Relaxed structures from a DFT study of Si on Ga's site at the As core of the Frank partial of vacancy type in GaAs (F-43m)

They can include metastable forms and reference structures, such as a clean host or a free molecule. Learned potentials proposed many of the starting structures, and made any amorphous part.

The defect in the dipole's cell (As308Ga307Si, charge +1), relaxed in r2SCAN:
616
Lattice="21.3215 -21.2769 -1.8854 20.0624 21.2769 1.9412 0 0 16.0337" pbc="T T T"
As 23.968 -11.875 0.049
Ga 26.289 -11.048 0.026
As 26.294 -8.59 0.032
Ga 28.54 -7.619 0.006
As 33.069 -7.455 0.031
Ga 7.864 -6.673 0.041
As 28.514 -5.21 0.022
Ga 24.011 -4.547 0.042
As 7.912 -4.199 0.027
Ga 30.556 -3.883 0.035
As 35.28 -3.735 0.049
Ga 10.262 -3.63 -0.015
Ga 3.343 -2.963 0.028
As 24.103 -2.113 0.041
Ga 29.543 -1.701 0.034
Ga 26.366 -1.226 0.022
As 3.477 -0.476 0.037
As 37.709 -0.355 0.047
As 19.101 -18.341 0.09
Ga 21.485 -17.576 0.093
As 21.579 -15.115 0.071
Ga 23.934 -14.335 0.059
Ga 16.942 -14.1 0.076
As 16.999 -11.634 0.07
Ga 19.344 -10.948 0.065
Ga 12.428 -10.404 0.076
As 19.378 -8.498 0.064
As 12.445 -7.945 0.089
Ga 21.701 -7.754 0.053
Ga 14.814 -7.39 0.061
Ga 35.274 -6.261 0.051
As 21.709 -5.31 0.055
As 14.847 -4.956 0.064
Ga 17.194 -4.328 0.07
Ga 37.637 -2.851 0.054
As 17.244 -1.909 0.093
Ga 19.561 -1.172 0.07
Ga 12.707 -0.564 0.128
Ga 14.965 2.121 0.224
As 12.605 1.754 0.895
Ga 9.477 7.564 1.784
As 7.374 6.147 1.918
As 14.099 7.663 1.926
As 9.533 10.023 1.874
As 16.31 11.029 1.95
Ga 11.686 11.335 1.912
Ga 27.467 -14.312 2.022
As 27.479 -11.805 2.032
Ga 29.686 -10.626 2.012
As 29.762 -8.164 2.03
Ga 25.153 -7.771 2.039
Ga 31.894 -6.784 2.04
As 25.153 -5.32 2.042
Ga 27.412 -4.39 2.026
As 31.889 -4.275 2.04
As 4.502 -3.832 2.029
Ga 6.894 -3.198 2.015
Ga 34.055 -2.935 2.047
As 27.728 -1.958 2.03
Ga 22.997 -1.251 2.049
As 7.199 -0.65 1.961
As 34.065 -0.306 2.04
Ga 4.787 0.336 1.993
Ga 31.872 0.992 2.029
As 22.991 1.176 2.046
Ga 25.299 1.951 2.033
As 4.955 2.823 2.006
As 32.155 3.475 2.021
Ga 7.37 3.554 2.007
Ga 34.538 4.032 2.023
As 25.302 4.359 2.023
As 18.54 4.525 2.045
Ga 27.647 4.925 2.02
Ga 20.829 5.303 2.026
As 34.649 6.519 2.012
As 27.725 7.359 2.004
As 20.847 7.742 1.993
Ga 30.103 7.861 2.007
Ga 23.161 8.477 1.996
Ga 16.346 8.589 1.964
As 30.124 10.32 1.998
As 23.186 10.921 1.981
Ga 25.526 11.597 1.988
Ga 18.616 11.867 1.964
As 25.558 14.046 1.976
As 18.637 14.323 1.954
Ga 20.976 15.102 1.965
As 21.039 17.563 1.957
As 22.674 -18.406 2.1
Ga 17.933 -17.489 2.093
As 25.118 -15.149 2.062
As 18.059 -15.01 2.08
Ga 20.419 -14.275 2.077
As 20.477 -11.813 2.068
As 13.545 -11.334 2.071
Ga 22.813 -11.044 2.055
Ga 15.898 -10.715 2.074
As 22.841 -8.587 2.054
As 15.922 -8.264 2.076
As 8.96 -7.572 2.057
Ga 18.27 -7.622 2.069
Ga 11.309 -6.968 2.064
As 18.295 -5.185 2.074
As 11.324 -4.478 2.077
Ga 20.61 -4.454 2.062
Ga 13.735 -4.115 2.07
As 20.688 -2.018 2.064
As 13.708 -1.718 2.087
Ga 16.09 -1.074 2.087
Ga 38.944 0.456 2.05
As 16.262 1.317 2.098
Ga 18.53 2.095 2.065
Ga 14.012 5.272 2.13
As 11.583 4.755 2.565
As 12.755 1.503 3.4
As 10.852 6.893 3.666
Ga 12.903 8.288 3.908
As 12.893 10.717 3.924
As 15.149 14.251 3.943
As 17.501 17.599 3.947
As 19.964 20.877 3.947
Ga 26.278 -11.05 4.039
As 26.286 -8.589 4.044
As 12.447 -7.935 4.047
Ga 28.515 -7.586 4.026
As 33.075 -7.467 4.042
As 28.5 -5.188 4.038
Ga 30.554 -3.88 4.042
As 35.28 -3.736 4.049
Ga 3.351 -2.961 4.028
Ga 29.541 -1.699 4.017
Ga 26.369 -1.232 4.046
As 3.514 -0.477 3.99
Ga 1.164 0.399 3.988
As 30.534 0.498 4.038
Ga 35.356 0.516 4.036
As 26.399 1.148 4.046
Ga 15.055 2.116 4.035
As 8.561 2.615 4.043
As 35.614 3.048 4.031
Ga 3.738 3.655 3.999
As 28.736 4.116 4.043
As 21.917 4.451 4.038
Ga 31.123 4.478 4.037
Ga 24.223 5.191 4.043
Ga 17.44 5.351 4.048
As 31.21 6.937 4.017
Ga 33.573 7.482 4.019
As 24.273 7.621 4.001
As 17.444 7.783 3.988
Ga 26.612 8.273 3.987
Ga 19.741 8.588 3.999
As 26.642 10.708 3.986
As 19.751 11.036 3.975
Ga 29.016 11.243 4
Ga 15.134 11.775 3.952
Ga 22.077 11.796 3.983
As 22.12 14.255 3.971
Ga 24.474 14.964 3.982
Ga 17.466 15.13 3.956
Ga 19.867 18.399 3.956
As 19.104 -18.342 4.1
Ga 21.488 -17.581 4.105
As 21.58 -15.119 4.082
Ga 23.935 -14.34 4.071
Ga 16.941 -14.105 4.082
As 23.961 -11.878 4.061
As 16.999 -11.639 4.076
Ga 19.345 -10.949 4.073
Ga 12.436 -10.392 4.06
As 19.38 -8.499 4.071
Ga 21.703 -7.756 4.061
Ga 14.813 -7.369 4.086
Ga 7.856 -6.638 4.056
Ga 35.276 -6.263 4.057
As 21.712 -5.311 4.063
As 14.838 -4.93 4.098
Ga 24.015 -4.55 4.05
Ga 17.19 -4.324 4.08
As 7.901 -4.158 4.058
Ga 37.636 -2.85 4.062
As 24.105 -2.116 4.055
As 17.247 -1.905 4.073
Ga 19.563 -1.166 4.059
Ga 12.721 -0.784 4.145
As 37.707 -0.353 4.053
Ga 8.291 0.123 4.132
As 19.565 1.264 4.094
Ga 21.865 2.017 4.051
As 15.177 4.508 4.092
Ga 10.27 -3.644 4.18
Ga 11.034 3.085 4.263
As 10.366 -1.225 4.814
Ga 28.613 1.826 4.8
Ga 9.556 7.334 5.789
As 9.598 9.878 5.831
As 7.35 6.144 5.898
As 13.996 7.527 5.94
Ga 11.687 11.314 5.926
Ga 27.49 -14.311 6.044
As 27.49 -11.807 6.034
Ga 29.716 -10.666 5.956
As 29.774 -8.19 6.003
Ga 31.892 -6.781 6.038
Ga 27.41 -4.383 6.047
As 31.889 -4.268 6.046
As 4.467 -3.85 6.039
As 27.745 -1.955 6.047
As 6.928 -0.636 6.049
As 34.127 -0.337 6.049
Ga 4.669 0.343 6.022
Ga 31.933 0.871 6.039
Ga 25.224 1.911 6.041
As 4.949 2.823 5.995
As 32.152 3.412 6.03
Ga 7.369 3.603 6.017
Ga 34.524 4.022 6.034
As 25.343 4.34 6.029
Ga 27.672 5.06 6.025
Ga 20.813 5.293 6.043
As 34.647 6.511 6.026
As 27.71 7.457 6.012
As 20.86 7.735 5.999
Ga 30.106 7.881 6.015
Ga 16.254 8.518 5.981
Ga 23.172 8.48 6.003
As 30.132 10.336 6.008
As 23.19 10.922 5.989
As 16.284 10.981 5.962
Ga 25.533 11.582 5.996
Ga 18.594 11.844 5.975
As 25.561 14.038 5.989
As 18.627 14.307 5.963
Ga 20.969 15.095 5.971
As 21.042 17.559 5.96
As 22.688 -18.405 6.111
Ga 17.931 -17.488 6.101
As 25.134 -15.147 6.072
As 18.058 -15.008 6.089
Ga 20.417 -14.275 6.085
As 20.476 -11.812 6.077
As 13.535 -11.313 6.078
Ga 22.811 -11.043 6.066
Ga 15.896 -10.727 6.08
As 22.84 -8.585 6.065
As 15.922 -8.282 6.079
Ga 25.152 -7.771 6.052
As 8.971 -7.57 6.059
Ga 18.267 -7.626 6.077
Ga 11.356 -7.091 6.079
As 25.153 -5.319 6.055
As 18.29 -5.191 6.081
As 11.41 -4.662 6.088
Ga 20.605 -4.46 6.068
Ga 13.746 -4.009 6.105
Ga 6.83 -3.166 6.058
Ga 34.071 -2.95 6.054
As 20.661 -2.026 6.072
Ga 22.974 -1.262 6.057
Ga 16.21 -1.031 6.095
Ga 38.96 0.454 6.056
As 22.946 1.165 6.053
As 16.063 1.371 6.14
Ga 18.396 2.111 6.083
As 18.512 4.536 6.072
Ga 13.903 5.08 6.077
As 13.86 -1.565 6.153
As 12.111 3.435 6.394
As 10.384 -1.182 7.341
Ga 28.614 1.828 7.273
As 10.706 6.868 7.842
Ga 8.335 0.213 7.946
Ga 12.834 8.207 7.936
As 12.876 10.666 7.935
Ga 26.29 -11.049 8.047
Ga 28.54 -7.619 8.025
As 33.07 -7.454 8.048
As 28.514 -5.211 8.04
As 7.912 -4.166 8.043
Ga 10.275 -3.613 7.985
Ga 3.348 -2.956 8.043
Ga 26.364 -1.227 8.04
Ga 1.161 0.4 8.03
As 30.533 0.498 8.038
As 26.4 1.153 8.035
As 8.586 2.822 8.037
As 35.615 3.045 8.038
Ga 3.761 3.656 8
As 28.735 4.123 8.012
As 21.924 4.449 8.042
Ga 31.123 4.48 8.018
Ga 24.228 5.19 8.016
As 31.21 6.939 8.018
Ga 33.569 7.497 8.024
As 24.271 7.621 8.013
As 17.45 7.781 7.982
Ga 26.61 8.272 8.033
Ga 19.745 8.584 7.992
As 26.638 10.706 8.011
As 19.75 11.031 7.98
Ga 29.009 11.248 8.009
Ga 15.113 11.759 7.957
Ga 22.074 11.791 7.99
As 15.143 14.244 7.951
As 22.11 14.246 7.979
Ga 24.457 14.956 7.986
Ga 17.463 15.128 7.963
As 17.504 17.6 7.954
Ga 19.876 18.403 7.963
As 19.999 20.88 7.951
As 19.102 -18.342 8.106
Ga 21.486 -17.577 8.106
As 21.581 -15.116 8.088
Ga 23.937 -14.335 8.074
Ga 16.943 -14.099 8.093
As 23.969 -11.875 8.066
As 16.999 -11.633 8.088
Ga 19.345 -10.947 8.082
Ga 12.428 -10.401 8.095
As 26.295 -8.591 8.051
As 19.378 -8.497 8.081
As 12.443 -7.945 8.109
Ga 21.701 -7.754 8.07
Ga 14.812 -7.387 8.079
Ga 7.862 -6.639 8.057
Ga 35.275 -6.261 8.067
As 21.708 -5.309 8.072
As 14.845 -4.955 8.083
Ga 24.011 -4.548 8.059
Ga 17.193 -4.326 8.088
Ga 30.556 -3.883 8.052
As 35.281 -3.735 8.066
Ga 37.639 -2.851 8.071
As 24.101 -2.113 8.059
As 17.246 -1.908 8.114
Ga 29.542 -1.701 8.052
Ga 19.562 -1.172 8.09
Ga 12.705 -0.589 8.118
As 3.5 -0.471 8.051
As 37.714 -0.355 8.064
Ga 35.361 0.514 8.06
As 19.57 1.258 8.057
Ga 21.868 2.015 8.058
As 15.116 4.522 8.119
Ga 17.392 5.352 8.08
Ga 14.96 2.12 8.236
Ga 10.728 4.368 8.159
As 12.601 1.744 8.884
Ga 9.472 7.573 9.801
As 14.095 7.657 9.94
As 9.533 10.029 9.891
Ga 11.686 11.336 9.928
Ga 29.687 -10.627 10.033
As 29.763 -8.165 10.049
Ga 27.412 -4.39 10.044
As 4.5 -3.836 10.044
Ga 6.884 -3.165 10.043
As 27.728 -1.959 10.047
As 7.164 -0.651 10.034
Ga 4.808 0.324 10.03
Ga 31.873 0.992 10.046
As 4.963 2.822 10.021
As 32.155 3.475 10.037
Ga 7.365 3.615 10.015
Ga 34.539 4.032 10.04
As 25.302 4.359 10.04
Ga 27.647 4.926 10.037
Ga 20.828 5.303 10.044
As 7.36 6.183 9.951
As 34.649 6.52 10.029
As 27.724 7.36 10.021
As 20.847 7.742 10.009
Ga 30.102 7.864 10.023
Ga 23.161 8.479 10.013
Ga 16.341 8.586 9.979
As 30.123 10.323 10.014
As 23.188 10.923 9.998
As 16.309 11.027 9.966
Ga 25.527 11.603 10.004
Ga 18.614 11.866 9.98
As 25.561 14.052 9.992
As 18.637 14.322 9.971
Ga 20.975 15.103 9.981
As 21.043 17.564 9.973
As 22.673 -18.406 10.115
Ga 17.933 -17.489 10.109
As 25.117 -15.147 10.083
As 18.06 -15.01 10.096
Ga 20.419 -14.275 10.092
Ga 27.464 -14.308 10.057
As 20.477 -11.813 10.084
As 27.478 -11.803 10.06
As 13.544 -11.331 10.089
Ga 22.813 -11.044 10.073
Ga 15.897 -10.713 10.092
As 22.841 -8.587 10.071
As 15.92 -8.262 10.094
Ga 25.153 -7.772 10.057
As 8.957 -7.564 10.069
Ga 18.268 -7.62 10.087
Ga 11.306 -6.961 10.083
Ga 31.894 -6.784 10.056
As 25.153 -5.32 10.06
As 18.293 -5.183 10.093
As 11.32 -4.472 10.088
Ga 20.608 -4.453 10.08
As 31.89 -4.275 10.057
Ga 13.73 -4.109 10.088
Ga 34.056 -2.935 10.063
As 20.685 -2.017 10.086
As 13.7 -1.714 10.102
Ga 22.994 -1.251 10.068
Ga 16.082 -1.073 10.105
As 34.066 -0.306 10.055
Ga 38.953 0.455 10.067
As 22.99 1.176 10.063
As 16.258 1.317 10.113
Ga 25.298 1.952 10.05
Ga 18.526 2.095 10.082
As 18.539 4.524 10.062
Ga 13.999 5.265 10.143
As 11.571 4.754 10.55
As 12.744 1.508 11.403
As 10.852 6.888 11.675
Ga 12.901 8.284 11.921
As 12.893 10.714 11.94
Ga 28.515 -7.586 12.044
Ga 3.35 -2.96 12.039
Ga 29.542 -1.699 12.034
As 3.517 -0.476 12.02
Ga 1.166 0.398 12.014
Ga 15.045 2.115 12.047
As 8.552 2.621 12.043
As 35.615 3.048 12.048
Ga 3.733 3.657 11.999
As 31.21 6.938 12.032
Ga 33.573 7.483 12.036
As 24.273 7.621 12.018
As 17.442 7.781 12.003
Ga 26.612 8.274 12.004
Ga 19.739 8.586 12.015
As 26.641 10.71 12.002
As 19.75 11.034 11.991
Ga 29.014 11.25 12.015
Ga 15.133 11.774 11.969
Ga 22.076 11.795 11.999
As 15.149 14.251 11.96
As 22.118 14.253 11.988
Ga 24.47 14.966 11.997
Ga 17.467 15.13 11.972
As 17.503 17.599 11.964
Ga 19.87 18.4 11.972
As 19.977 20.877 11.964
As 19.102 -18.342 12.117
Ga 21.486 -17.58 12.12
As 21.577 -15.118 12.1
Ga 23.931 -14.34 12.089
Ga 16.941 -14.105 12.098
As 23.96 -11.877 12.079
As 16.999 -11.639 12.092
Ga 26.276 -11.047 12.061
Ga 19.345 -10.949 12.089
Ga 12.434 -10.387 12.079
As 26.285 -8.587 12.064
As 19.379 -8.499 12.088
As 12.444 -7.928 12.066
Ga 21.703 -7.756 12.077
As 33.075 -7.468 12.059
Ga 14.811 -7.366 12.105
Ga 7.854 -6.641 12.073
Ga 35.276 -6.263 12.073
As 21.712 -5.311 12.08
As 28.501 -5.188 12.055
As 14.833 -4.927 12.116
Ga 24.015 -4.549 12.067
Ga 17.187 -4.322 12.099
As 7.895 -4.16 12.073
Ga 30.555 -3.88 12.058
As 35.28 -3.736 12.065
Ga 37.637 -2.85 12.078
As 24.105 -2.115 12.072
As 17.234 -1.902 12.097
Ga 19.553 -1.166 12.081
Ga 26.369 -1.232 12.063
As 37.708 -0.353 12.067
Ga 8.258 0.133 12.146
As 30.534 0.498 12.054
Ga 35.357 0.516 12.051
As 26.399 1.149 12.063
As 19.562 1.264 12.111
Ga 21.863 2.017 12.068
As 28.736 4.117 12.059
As 15.172 4.507 12.104
As 21.916 4.451 12.055
Ga 31.123 4.478 12.053
Ga 24.223 5.191 12.06
Ga 17.436 5.349 12.064
Ga 10.26 -3.637 12.192
Ga 12.703 -0.771 12.159
Ga 11.025 3.102 12.257
As 10.33 -1.205 12.827
Ga 28.614 1.826 12.816
Ga 9.564 7.318 13.799
As 9.599 9.869 13.849
As 7.36 6.113 13.929
Ga 11.686 11.312 13.941
Ga 29.717 -10.672 13.972
As 29.775 -8.194 14.02
As 4.931 2.828 14.009
As 32.152 3.412 14.046
Ga 7.357 3.553 14.021
As 25.343 4.34 14.045
Ga 27.672 5.06 14.041
As 34.647 6.511 14.042
As 13.997 7.527 13.955
As 27.711 7.458 14.028
As 20.859 7.734 14.015
Ga 30.106 7.882 14.03
Ga 16.256 8.518 13.997
Ga 23.171 8.479 14.02
As 30.132 10.336 14.021
As 23.189 10.922 14.005
As 16.284 10.981 13.978
Ga 25.532 11.581 14.012
Ga 18.594 11.844 13.991
As 25.559 14.038 14.004
As 18.628 14.307 13.98
Ga 20.969 15.095 13.987
As 21.042 17.559 13.978
As 22.683 -18.403 14.129
Ga 17.93 -17.488 14.118
As 25.133 -15.145 14.09
As 18.056 -15.008 14.106
Ga 20.415 -14.275 14.102
Ga 27.495 -14.323 14.061
As 20.475 -11.812 14.094
As 27.491 -11.816 14.052
As 13.535 -11.313 14.094
Ga 22.809 -11.042 14.084
Ga 15.896 -10.728 14.096
As 22.84 -8.585 14.082
As 15.923 -8.283 14.095
Ga 25.15 -7.767 14.069
As 8.972 -7.578 14.072
Ga 18.268 -7.627 14.093
Ga 11.353 -7.084 14.099
Ga 31.892 -6.782 14.054
As 25.153 -5.316 14.072
As 18.29 -5.192 14.096
As 11.402 -4.644 14.106
Ga 20.605 -4.46 14.084
Ga 27.41 -4.382 14.063
As 31.889 -4.269 14.063
Ga 13.743 -4.008 14.125
As 4.463 -3.848 14.056
Ga 6.834 -3.203 14.087
Ga 34.07 -2.95 14.07
As 20.66 -2.026 14.087
As 27.746 -1.954 14.063
Ga 22.974 -1.262 14.074
Ga 16.189 -1.029 14.119
As 6.932 -0.629 14.122
As 34.126 -0.337 14.064
Ga 4.642 0.359 14.064
Ga 38.953 0.454 14.073
Ga 31.933 0.871 14.055
As 22.945 1.165 14.069
Ga 25.224 1.911 14.057
Ga 18.392 2.109 14.1
Ga 34.524 4.022 14.05
As 18.51 4.535 14.088
Ga 13.902 5.08 14.09
Ga 20.812 5.291 14.06
As 13.824 -1.558 14.178
As 16.055 1.373 14.155
As 12.115 3.415 14.392
Ga 28.614 1.828 15.29
As 10.332 -1.156 15.365
Si 8.293 0.163 15.948
As 10.724 6.887 15.858
Ga 1.14 0.404 16.049
As 8.571 2.686 16.041
Ga 3.754 3.662 16.018
As 28.735 4.123 16.029
Ga 31.124 4.48 16.034
Ga 24.228 5.189 16.032
As 31.21 6.939 16.034
Ga 33.569 7.496 16.04
As 24.271 7.62 16.03
As 17.45 7.782 15.999
Ga 12.85 8.223 15.953
Ga 26.61 8.27 16.049
Ga 19.746 8.584 16.009
As 12.88 10.676 15.952
As 26.639 10.705 16.028
As 19.751 11.032 15.997
Ga 29.011 11.24 16.024
Ga 15.117 11.764 15.974
Ga 22.075 11.791 16.006
As 15.144 14.248 15.968
As 22.11 14.247 15.996
Ga 24.46 14.952 16.002
Ga 17.464 15.129 15.979
As 17.503 17.6 15.971
Ga 19.874 18.402 15.979
As 19.99 20.88 15.968
As 30.533 0.498 16.054
Ga 35.357 0.514 16.077
As 26.401 1.153 16.051
As 19.57 1.258 16.072
Ga 21.868 2.015 16.074
As 35.614 3.045 16.055
As 21.924 4.449 16.058
As 15.115 4.524 16.134
Ga 17.394 5.352 16.097
Ga 10.837 4.404 16.195
